formula & space group & system & functional & remark & energy of formation [eV] \\
\hline
TiTaMo2Co12 & P-6m2 & neutral Ti-on-Mo antisite, 48-atom cell, from the pure elements & OFR2 & doubtful: it includes the strain energy of another functional's geometry & -0.76 \\
MgPt12Ga3 & P4/mmm & neutral Pt-on-Ga antisite (site 2 of 2), 32-atom cell, from the pure elements & r2SCAN+SOC & doubtful: it includes the strain energy of another functional's geometry & 2.03 \\
Cd2HgZnS4 & P1 & neutral Zn vacancy, 32-atom cell, from the pure elements & N12 & doubtful: it includes the strain energy of another functional's geometry & 4.13 \\
ordered GeS0.25Se0.75 & Pc & neutral V_Ge (site 4 of 4), 32-atom cell, from the pure elements & PET-OMat-S (machine-learned potential) & doubtful: it includes the strain energy of another functional's geometry & 1.08 \\
Sc2Se3 & P-31c & neutral Se_i, 40-atom cell, Se-rich & DFT-r2SCAN & - & 1.59 \\
Nb6WPt & I4/mmm & neutral Nb-on-Pt antisite, 32-atom cell, from the pure elements & r2SCAN+SOC & - & 0.76 \\
2H-WS2 & P6_3/mmc & neutral V_W, 24-atom cell, W-rich & DFT-r2SCAN & doubtful: it includes the strain energy of another functional's geometry & 6.47 \\
In3Ga2P2Sb3 & Cm & neutral Ga vacancy (next to 4 Sb), 30-atom cell, from the pure elements & DFT-PBEsol & doubtful & 1.47 \\
HfTi3O8 & Cm & neutral Ti vacancy (site 2 of 3), 36-atom cell, from the pure elements & SCAN+rVV10 & doubtful: it includes the strain energy of another functional's geometry & 16.68 \\
Ni5Pt2Co2Mn3 & Pm & neutral V_Mn (next to 2 Co, 9 Ni and 1 Pt), 24-atom cell, from the pure elements & PET-OMat-S (machine-learned potential) & - & 2.29 \\
Bi5Ca8S & I-4 & neutral V_Ca (9-fold site), 28-atom cell, from the pure elements & WC & doubtful: it includes the strain energy of another functional's geometry & 2.70 \\
Zn2CdSe2Te & Cm & neutral V_Se (next to 1 Cd and 3 Zn), 36-atom cell, from the pure elements & DFT-r2SCAN & - & 3.42 \\
Cd6SSe5 & P31m & neutral O_i, 36-atom cell, from the pure elements & DFT-PBEsol & - & 0.05 \\
CrRb2H5 & P4/mmm & neutral V_Cr, 32-atom cell, from the pure elements & DFT-r2SCAN & not the ground state & 1.48 \\
GaIr3Y2 & R-3m & neutral Ga_Ir, 24-atom cell, from the pure elements & DFT-HSE06 & doubtful: it includes the strain energy of another functional's geometry & 0.38 \\
GeSi8C3 & Pmm2 & neutral V_Si (site 2 of 5), 48-atom cell, from the pure elements & DFT (LDA) & doubtful: it includes the strain energy of another functional's geometry & 1.34 \\
Ir4TiSc3 & P4/mmm & neutral V_Ti, 32-atom cell, from the pure elements & DFT-r2SCAN & - & 3.11 \\
LiHAlPO5 & P-1 & neutral V_Al (site 2 of 2), 36-atom cell, from the pure elements & rev-vdW-DF2 & doubtful: it includes the strain energy of another functional's geometry & 13.39 \\
Sb6S2Te7 & P-1 & neutral V_Te (site 2 of 4), 30-atom cell, from the pure elements & PET-OMAD-S+D3(BJ) (machine-learned potential) & - & 1.54 \\
In3Au8La3 & P-1 & neutral V_Au (5-fold site), 28-atom cell, from the pure elements & DFT-r2SCAN & doubtful: it includes the strain energy of another functional's geometry & 0.66 \\
NiAs-type AlP & - & neutral V_Al, 72-atom cell, P-rich & DFT-r2SCAN & - & 1.83 \\
AuZr4N3 & P6_3/mmc & neutral V_Zr (6-fold site), 48-atom cell, from the pure elements & r2SCAN+SOC & doubtful: it includes the strain energy of another functional's geometry & 3.50 \\
InPd4La2Ge3 & P-4m2 & neutral V_Pd (site 2 of 3), 30-atom cell, from the pure elements & DFT-HSE06 & doubtful: it includes the strain energy of another functional's geometry & 2.06 \\
SnGe5 & P1 & neutral V_Ge (site 5 of 10), 36-atom cell, Ge-rich & PET-MAD-S 1.6 (machine-learned potential) & - & 2.04 \\
ordered Cd0.5Zn0.5Te & P3m1 & neutral Zn_Cd, 36-atom cell, from the pure elements & DFT (LDA) & doubtful: it includes the strain energy of another functional's geometry & 0.05 \\
Ge11Si & R3 & neutral V_Si, 48-atom cell, Si-rich & AM05 & doubtful: it includes the strain energy of another functional's geometry & 2.01 \\
AuCaAs & P31m & neutral V_Au, 27-atom cell, from the pure elements & DFT-HSE06 & doubtful: it includes the strain energy of another functional's geometry & 0.59 \\
AlIn5N3P3 & P3m1 & neutral In_P (site 3 of 3), 36-atom cell, from the pure elements & DFT-r2SCAN & - & 3.99 \\
SnCd2Pb2Se5 & C2/m & neutral V_Cd, 30-atom cell, from the pure elements & r2SCAN+rVV10 & - & 1.35 \\
Pb6SSe4Te & P1 & neutral V_Se (site 2 of 4), 36-atom cell, from the pure elements & SOGGA11 & doubtful: it includes the strain energy of another functional's geometry & 2.24 \\
Ga4V2Ca & I4/mmm & neutral Ca_Ga, 28-atom cell, from the pure elements & SevenNet-l3i5 (machine-learned potential) & - & 2.64 \\
MoW4Nb3 & P4/mmm & neutral W_Nb (site 1 of 2), 32-atom cell, from the pure elements & DFT-PBEsol & - & -0.06 \\